Calculated properties

YN in P63/mmc | PBEsol on HSE06 bands + SOC | directionally averaged electron mobility at 300 K: 155.5 cm2/V·s | electron mobility in the ab plane at 300 K: 119.0 cm2/V·s | c-axis electron mobility μ_n (300 K): 228.4 cm2/V·s | μ_h (300 K, directional average): 135.2 cm2/V·s | 300 K ab-plane hole mobility μ_h: 76.34 cm2/V·s | μ_h,c (300 K): 252.8 cm2/V·s; vs experiment: YN (Fm-3m): electron mobility = 10.4 cm²/(V s) (film, 7.7e+19 carriers per cm³, 298 K, Hall mobility)
AlPS4 in I-4, -2% (001) biaxial strain | PBEsol on HSE06 bands + SOC | directionally averaged electron mobility at 300 K: 36.25 cm2/V·s | average electron mobility in the strained plane at 300 K: 28.09 cm2/V·s | electron mobility perpendicular to the strained plane at 300 K: 52.56 cm2/V·s | μ_h (300 K, directional average): 18.97 cm2/V·s | in-plane averaged hole mobility μ_h (strained plane, T = 300 K): 17.54 cm2/V·s | 300 K hole mobility in the direction normal to the strained plane: 21.83 cm2/V·s
ordered Sc0.75In0.25N in P4/mmm, under uniaxial strain of +1% in the [001] direction | PBEsol on HSE06 bands + SOC | directionally averaged electron mobility at 300 K: 371.2 cm2/V·s | mean electron mobility transverse to the applied stress at 300 K: 556.8 cm2/V·s
In2MgGeN4 in I-42m | PBEsol on HSE06 bands + SOC | directionally averaged electron mobility at 300 K: 1085 cm2/V·s | electron mobility in the ab plane at 300 K: 1098 cm2/V·s | c-axis electron mobility μ_n (300 K): 1060 cm2/V·s | μ_h (300 K, directional average): 51.91 cm2/V·s | 300 K ab-plane hole mobility μ_h: 50.18 cm2/V·s | μ_h,c (300 K): 55.38 cm2/V·s